First-principles data

Calculations on tetragonal ZrO2:Ti (P42/nmc, Ti at 6.25% of cations) (clamped to the polar phase's (001) plane at 0% biaxial strain, in its own lowest orientation, one quasi-random Zr30Ti2O64 cell) with DFT (PBEsol) (remark: the same calculation in r2SCAN+rVV10 missed its lab check) yield a film energy relative to the polar orthorhombic phase (Pca2_1) film of 21.8 meV per formula unit.
Calculations on polar orthorhombic HfO2 (space group 29) with a cation-site Ce fraction of 6.25% (clamped to the polar phase's (111) plane at -3% biaxial strain, in its own lowest orientation, one quasi-random Hf30Ce2O64 cell) with r2SCAN+rVV10 (remark: not checked against measurements) yield a film energy relative to the polar orthorhombic phase (Pca2_1) film of -0.8 meV per formula unit.
Calculations on HfO2 (monoclinic, P21/c) (clamped to the polar phase's (111) plane at 0% biaxial strain, in its own lowest orientation) with r2SCAN+rVV10 (remark: not checked against measurements; the monoclinic phase is strongly distorted) yield a film energy relative to the polar orthorhombic phase (Pca2_1) film of 47.1 meV per formula unit.
Calculations on Sr-doped m-HfO2 (P21/c), 3.12 cat% Sr, with 1.56% compensating O vacancies (clamped to the polar phase's (001) plane at 0% biaxial strain, in its own lowest orientation, one quasi-random Hf31SrO63 cell) with DFT-LDA (remark: not checked against measurements) yield a film energy relative to the polar orthorhombic phase (Pca2_1) film of -30.6 meV per formula unit.
Calculations on antipolar Pbca-Hf0.5Zr0.5O2 with 6.25% of the host cations replaced by aluminum and 1.56% of the oxygen sites left vacant to compensate (clamped to the polar phase's (111) plane at +1% biaxial strain, in its own lowest orientation, one quasi-random Hf15Zr15Al2O63 cell) with DFT-LDA (remark: not checked against measurements) yield a film energy relative to the polar orthorhombic phase (Pca2_1) film of -1.5 meV per formula unit.
With DFT (PBEsol), we obtain for non-polar orthorhombic (Pbcn) HfO2 with Ba on 3.12% of the cation sites and compensating vacancies on 1.56% of the O sites (clamped to the polar phase's (001) plane at -3% biaxial strain, in its own lowest orientation, one quasi-random Hf31BaO63 cell) (remark: not checked against measurements) a film energy relative to the polar orthorhombic phase (Pca2_1) film of 8.6 meV per formula unit.
With DFT-LDA, we obtain for antipolar Pbca-ZrO2 with 3.12% of the host cations replaced by barium and 1.56% of the oxygen sites left vacant to compensate (clamped to the polar phase's (111) plane at +2% biaxial strain, in its own lowest orientation, one quasi-random Zr31BaO63 cell) (remark: not checked against measurements) a film energy relative to the polar orthorhombic phase (Pca2_1) film of -0.9 meV per formula unit.
With DFT-LDA, we obtain for antipolar Pbca-HfO2 with 3.12% of the host cations replaced by calcium and 1.56% of the oxygen sites left vacant to compensate (clamped to the polar phase's (001) plane at 0% biaxial strain, in its own lowest orientation, one quasi-random Hf31CaO63 cell) (remark: not checked against measurements) a film energy relative to the polar orthorhombic phase (Pca2_1) film of -15.1 meV per formula unit.
Calculations on antipolar Pbca-Hf0.5Zr0.5O2 with 6.25% of the host cations replaced by lanthanum and 1.56% of the oxygen sites left vacant to compensate (clamped to the polar phase's (111) plane at -2% biaxial strain, in its own lowest orientation, one quasi-random Hf15Zr15La2O63 cell) with DFT (PBEsol) (remark: not checked against measurements) yield a film energy relative to the polar orthorhombic phase (Pca2_1) film of -3.8 meV per formula unit.
With HSE06 on r2SCAN+rVV10 geometries, we obtain for antipolar orthorhombic (Pbca) HfO2 with Al on 6.25% of the cation sites and compensating vacancies on 1.56% of the O sites (clamped to the polar phase's (001) plane at +2% biaxial strain, in its own lowest orientation, one quasi-random Hf30Al2O63 cell) (remark: not checked against measurements) a film energy relative to the polar orthorhombic phase (Pca2_1) film of 14.9 meV per formula unit.
Calculations on Mg-doped m-ZrO2 (P21/c), 3.12 cat% Mg, with 1.56% compensating O vacancies (clamped to the polar phase's (111) plane at +1% biaxial strain, in its own lowest orientation, one quasi-random Zr31MgO63 cell) with r2SCAN+rVV10 (remark: not checked against measurements; the monoclinic phase is strongly distorted) yield a film energy relative to the polar orthorhombic phase (Pca2_1) film of 23.5 meV per formula unit.
Calculations on polar orthorhombic Hf0.5Zr0.5O2 (space group 29) with a cation-site Ce fraction of 6.25% (clamped to the polar phase's (111) plane at -1% biaxial strain, in its own lowest orientation, one quasi-random Hf15Zr15Ce2O64 cell) with r2SCAN+rVV10 (remark: not checked against measurements) yield a film energy relative to the polar orthorhombic phase (Pca2_1) film of 0.0 meV per formula unit.